We ran SCAN on gamma′-CFe4 and found that its net magnetic moment is 2.08 μB per atom. We ran PBEsol0 on nickel tantalate (NiTa2O6) (space group P-1, #2) and found that its net magnetic moment is 0.22 μB per atom. We ran DFT (PBE) on PtTe4V (space group P2/m, #10) (under uniaxial strain of +1.5% in the [001] direction) and found that its net magnetic moment is 0.27 μB per atom. We ran DFT (PBEsol) on Fe3Mn3Sn2 (space group P4mm, #99) and found that its net magnetic moment is 1.63 μB per atom. We ran DFT-LDA on C2CoFeO6 (space group R-3, #148) (-2.4% biaxial strain in (0001), no Poisson relaxation) (remark: doubtful) and found that its net magnetic moment is 0.57 μB per atom. We ran r2SCAN+rVV10 on ordered MnS0.5Te0.5 (space group Pm, #6) (under uniaxial strain of -0.75% in the [100] direction) and found that its net magnetic moment is 0.00 μB per atom. We ran r2SCAN meta-GGA on CoO6Rb2Si2 (space group C2221, #20) and found that its net magnetic moment is 0.27 μB per atom. When HfO4V (space group Cmmm, #65) (constrained to the TiVO4 lattice) is calculated with BLYP, the net magnetic moment is 0.17 μB per atom. When CoFe2Pt (space group P-6m2, #187) is calculated with DFT (PBE), the net magnetic moment is 1.78 μB per atom. We ran DFT (PBEsol) on AsFeGaMn (space group P21, #4) (+2.25% biaxial strain in (010), no Poisson relaxation) and found that its net magnetic moment is 0.77 μB per atom. We ran revPBE on H4MnNi (space group Cmmm, #65) and found that its net magnetic moment is 0.56 μB per atom. When CoGe2Mg3O8 (space group P21/c, #14) is calculated with r2SCAN meta-GGA, the net magnetic moment is 0.21 μB per atom. When SrBiMnO4 (space group C2) is calculated with PBE+U, the net magnetic moment is 0.57 μB per atom. We ran DFT-LDA on AuFe6Pt (space group P4/mmm, #123) and found that its net magnetic moment is 1.92 μB per atom. We ran PBE+U on Ca2HfMnO6 (space group Fm-3m, #225) and found that its net magnetic moment is 0.00 μB per atom. When CoHfMn (space group Imma, #74) is calculated with DFT (PBEsol) (remark: not the ground state), the net magnetic moment is 0.39 μB per atom. We ran DFT (PBE) on Ag3Co3Sn2 (space group R3m, #160) (FM spin arrangement) and found that its net magnetic moment is 0.34 μB per atom. We ran r2SCAN meta-GGA on Ag2CoMnO3 (space group P212121, #19) and found that its net magnetic moment is 0.29 μB per atom. We ran DFT-LDA on CaCu5-type Co5La and found that its net magnetic moment is 1.14 μB per atom. In experiments on it, the saturation moment per atom is 1.22 μB. When HfMnO3 (space group R3c, #161) is calculated with r2SCAN meta-GGA (remark: not the ground state), the net magnetic moment is 1.00 μB per atom. When MoS4Zr (space group P2/m, #10) is calculated with HSE06 hybrid DFT, the net magnetic moment is 0.28 μB per atom. When calcite-type iron borate (space group R-3c, #167) is calculated with HSE03 (remark: not the ground state), the net magnetic moment is 1.00 μB per atom. We ran DFT-LDA on Co3Ir2Ni (space group C2/m, #12) and found that its net magnetic moment is 0.78 μB per atom. We ran DFT (PBE) on a two-dimensional (2D) nanosheet of S4SnV and found that its net magnetic moment is 0.13 μB per atom.